First-principles data

Q: What does HSE give for Li2TeO4 [P4_122]?
A: The net magnetic moment is 0.00 μB/atom.